Calculated properties

PbZrO3 (P21/c) / MS-PBEl / calculated electronic band gap 3.1 eV
AgIBr2 (C2/m), (100) surface plane, t_film = 14.7 Å / PBEsol+D3(BJ) / calculated electronic band gap 0.2 eV
K2BF6 (Cm) / HSE06 hybrid DFT / calculated electronic band gap 0.0 eV
BiCuSrSe3 (P21/m), (010) surface plane, t_film = 6.1 Å / r2SCAN meta-GGA / calculated electronic band gap 0.9 eV
AlIn3As2Sb2 (P3m1), (11-20) surface plane, t_film = 4.4 Å / HISS+SOC / calculated electronic band gap 2.2 eV
Al2ScSi (I-4m2), (100) surface plane, t_film = 9.7 Å / HISS / calculated electronic band gap 0.0 eV
NaO4I (C2/c), (001) surface plane, t_film = 5.9 Å / DFT (PBEsol) / calculated electronic band gap 2.3 eV
HfZrAg2, (110) film, about 7 Å thick / HSE06 hybrid DFT / calculated electronic band gap 0.0 eV